{"formula": "Heusler MnCo2Si", "sg": "Fm-3m", "xc": "HSE12s", "DOS near E_F (about ±0.4 eV) [states/eV per atom]": 0.538, "spin polarisation of the electronic states near the Fermi level [%]": -53.45, "highest spin moment of any atom [Bohr magnetons]": 3.747, "experimental value": "ordered moment 3.6 μB (L21, for Mn)"}
{"formula": "ordered Sn0.2Ge0.6Si0.2", "sg": "Imm2", "xc": "r²SCAN", "DOS near E_F (about ±0.4 eV) [states/eV per atom]": 0.034}